First-principles data

[r²SCAN+rVV10] Ce-doped tetragonal HfO2 (P42/nmc) with 6.25% of the cation sites substituted, epitaxial constraint: polar phase (111), biaxial strain -2%, orientation of lowest energy for this phase, 1 SQS, Hf30Ce2O64 (remark: this method missed its lab check; the tetragonal cell is distorted, and is tetragonal only on average): energy relative to the polar orthorhombic Pca2_1 film = 27.7 meV per formula unit
[B3LYP-D4/C-PCM] the third transition state in the aqueous cleavage of the Si-P bond of SiH2(OH)-PH2 (a cluster model of phosphorus-doped silicon) by F⁻, 3 further explicit waters, etchant at 1 mol/L, associative path; at this point: H transfer: silicon–phosphorus separation along the bond to the leaving group = 4.001 Å, imaginary frequency magnitude = 1065 cm⁻¹
[HSE06 on r²SCAN geometries] amorphous In-Ga-Zn-O (In:Ga:Zn = 2:1:3), Ga atom (bonded to 4 O; to 5 O without the defect; 2.28 Å from the defect) at an O vacancy holding one H (charge +1; as H on metal; the missing O was bonded to 1 In, 2 Ga and 1 Zn; nearest metals Ga at 1.8 Å, Zn at 2.0 Å, Ga at 2.3 Å, In at 2.6 Å and In at 3.3 Å) (remark: such values missed their lab check; a learned potential made the glass): NQCC C_Q for Ga-71 = -28.5 MHz
[RPA+rSE@PBEsol//r²SCAN+rVV10] H2S adsorbate on Si(111) with a complete Si–F termination layer, adsorbed as the whole molecule, 0.87 per square nanometre (remark: not checked against measurements; an idealized termination): ΔE_ads (negative means binding) = -0.18 eV
[r²SCAN ΔSCF on r²SCAN+rVV10 geometries] clean amorphous InGaZnO4, N atom (bonded to N, and to Zn of the surface) of intact adsorbed N2O, adsorbate coverage of 0.86 per nm² (remark: not checked against measurements; one small patch, and a learned potential made the glass; less sure, as electrons probably drifted into a level that the hole pulls down): N 1s core-electron binding energy shift (ΔCEBE) relative to N bound to N in an isolated N2O molecule = -0.31 eV, screening contribution to the N 1s binding energy shift vs. N bonded to N in gaseous N2O = -2.09 eV
[optB88-vdW//rev-vdW-DF2] N2* → 2 N* on NH-precovered Rh(111) (7.9 NH/nm²), 1.01 nm² of surface per periodic cell (remark: the same calculation in rev-vdW-DF2 missed its lab check on clean surfaces' barriers; the layer rearranges into a higher form than its reference, and a lower one may exist): barrier height from the adsorbed reactant to the transition state = 3.57 eV, activation barrier for the back reaction starting from separately adsorbed products = 1.72 eV, transition-state level on the energy profile, with the gas-phase reactant as zero = 3.33 eV, TS energy shift, covered minus clean surface, gas-referenced = 1.63 eV
[ωB97M-V//ωB97X-D3(BJ)] dissociative electron attachment to gas-phase IrF(CO) yielding F⁻ and Ir(CO) (remark: not checked against measurements): thermochemical threshold at 0 K = 0.91 eV
[DFT-r2SCAN] amorphous In-Ga-Zn-O (In:Ga:Zn = 2:3:1), O atom (bonded to 3 In and 1 Ga at 1.93 to 2.41 Å), undefected host, quenched structure no. 2 (remark: such values missed their lab check; a learned potential made the glass): ¹⁷O NMR quadrupolar coupling parameter C_Q = 1.37 MHz, quadrupole asymmetry parameter η = 0.45
[rev-vdW-DF2 on r²SCAN+rVV10 geometries] lone calcium atom on a free-standing one-layer 1H-WSe2 membrane with one vacant Se column (two Se atoms missing) (remark: not checked against measurements): E_b for penetration through the sheet, from the landing site = 4.44 eV
[r²SCAN+rVV10] clean Si(001)-2x1 surface whose first and second atomic layers are Ge, neutral Ga atom on Si's site, cell cross-section 2.36 nm² parallel to the surface (remark: includes a rearrangement of the surface): mean length of the Ga atom's bonds to the host (in the third atomic layer (under a dimer row)) = 2.58 Å
[rev-vdW-DF2] bare monoclinic HfO2(-111), ordered monolayer of the thiol C6HF5S (R-SH → RS* + H*, R = pentafluorophenyl, H* on a surface anion), 3.44 molecules per nm², 3 per cell (remark: this kind of calculation missed its lab check; such changes were mostly too negative): surface-dipole contribution to the work function change on coating (vacuum-level step, no band bending) = 0.87 eV
[r²SCAN+rVV10] β-Si3N4(0001) with surface densities of 6.0 NH2/nm² and 6.0 NH/nm², etch step (*N)2(*NH)Si(NH2) + HF(g) → (*N)2(*NH)SiF + NH3(g) (HF replacing NH2, with a neighbouring group of the surface as the proton's relay), simulation cell with a 1.50 nm² cross-section parallel to the surface (remark: not checked against measurements): adsorption energy before reaction (negative if bound) = -0.80 eV, reaction energy from the separated reactants to the separated products = -1.02 eV, ΔE from separated reactants to adsorbed products, prior to desorption = -1.43 eV, desorption energy of the volatile product = 0.41 eV
[rev-vdW-DF2] splitting of SiBr3CH3* into co-products SiBr3* and CH3* on the (110) face of tungsten (remark: not checked against measurements): energy of reaction with all species adsorbed separately = -1.71 eV
[ωB97M-V//ωB97X-D3(BJ)] the gas-phase dissociative ionization e⁻ + MoH(CO) → Mo(CO)⁺ + H + 2 e⁻ (remark: not checked against measurements): thermochemical threshold at 0 K = 9.06 eV
[PBEsol ΔSCF on r²SCAN+rVV10 geometries] a-SiO2 (4.1 OH/nm²), C atom (in C5H9N2, which has no bond to the surface; bonded to H and 2 N) of reacted 1,3-dimethylimidazol-2-ylidene (turned into C5H9N2 (with H from the slab, with no bond to the surface)), adsorbate coverage of 0.69 per nm² (remark: its lab check passed, but had no case like this; one small patch, and a learned potential made the glass; the surface is metastable, as it has a lower form; other products may be lower): binding energy E_b of the carbon 1s level with respect to the vacuum level of the surface without adsorbates (calibrated to one measured line) = 292.95 eV
[r²SCAN with a full core hole] amorphous In-Ga-Zn oxide (In:Ga:Zn = 2:1:2), O atom (neighbours Ga at 1.91 Å (which has 5 O), Zn at 1.94 Å (4 O), In at 2.07 Å (6 O)), defect-free, quenched sample 1, 1 eV broadening, energy scale calibrated to ZnO's measured peak (remark: such values missed their lab check; a learned potential made the glass): O K-edge absorption onset at a cross section of 0.25 Mb = 531.76 eV, intensity-weighted mean energy of the O K-edge absorption (528–548 eV) = 538.78 eV, energy position of peak 1 of 3 in the O K-edge X-ray absorption near-edge structure = 533.8 eV, E_peak (O K-edge XAS, 2nd of 3 peaks) = 537.5 eV, O K-edge XANES peak position (peak 3 of 3) = 543.5 eV